Simulation summary

Compound, System, Method, Remark, Share of the valence band maximum on layer 6 from the bottom [%], Conduction band minimum relative to the vacuum above (at M) [eV], Share of the conduction band minimum on layer 1 from the bottom [%], Share of the conduction band minimum on layer 2 from the bottom [%], Share of the conduction band minimum on layer 3 from the bottom [%], Share of the conduction band minimum on layer 4 from the bottom [%]
6-layer stack of BN in Ab Bc Ca Bc Ab Bc stacking, "site letters run upward through the stack, cations lowercase and anions uppercase", r2SCAN+rVV10, not checked against measurements, 0.00, -1.250, 5, 16, 49, 20